Simulation summary

According to r2SCAN, NaTlSe2 (R-3m) has an energy of formation of -0.66 eV per atom.
At the r2SCAN+rVV10 level, Bi8Se9 (R-3m) shows a volume of 29.8 Å³ per atom.
At the r2SCAN level, NaAg(NO2)2 (sodium silver nitrite) (Fdd2) shows a density of 3.37 g/cm³, an energy above competing phases of 143 meV/atom and a cohesive energy of 3.66 eV/atom. When NaAg(NO2)2 (Fdd2) is measured, the density is 3.26 g/cm³ (II, 298 K).
According to r2SCAN, KCo3Ru4O12 (Im-3) has a largest atomic moment of 1.85 μB, a magnetisation of 0.00 T and a size of the spin polarisation at Fermi level of 100 %.
At the r2SCAN level, RbCuF3 (rubidium copper trifluoride) (C2/c) (remark: the magnetic order is undecided) shows a net moment of 0.00 μB per atom.
According to HSE06, BeAlBO4 (R3) has a theoretical band gap of 7.72 eV.
At the r2SCAN+U level, Li3Mg2Cr3O8 (F222) shows an energy of formation of -2.56 eV per atom.
According to r2SCAN, Ra5SbSe4 (C2/m) has a theoretical least direct gap of 0.12 eV.
At the r2SCAN+U level, V5F12 (P312) shows an energy of formation of -3.06 eV per atom.
At the r2SCAN+rVV10 level, RaAgF6 (P-1) shows a density of 6.30 g/cm³, an energy above competing phases of -60 meV/atom and a cohesive energy of 3.55 eV/atom.
At the PBE level, Ag2BaSe2 (P-3m1) shows an energy of formation of -0.89 eV per atom.
According to r2SCAN, YMg3N3 (R-3m) has a volume of 13.1 Å³ per atom.
At the r2SCAN level, In2TeCl6 (Fm-3m) shows an electronic permittivity by r2SCAN of 4.57.
At the r2SCAN+U fit to orders level, Cs4Ni2Ti2O9 (C2) (transition: Néel) shows a Curie-Weiss temperature by the fit to orders of -997 K, a magnon bandwidth by the fit to orders of 181 meV and a magnon speed by the fit to orders of 68.0 km/s.
At the PBE level, ErRhGa (Pnma) shows a density of 10.03 g/cm³, an energy above competing phases of -64 meV/atom and a states at Fermi level of 0.58 per eV per atom.
At the HSE06 level, KScTe2 (P6_3/mmc) shows a theoretical band gap of 1.57 eV.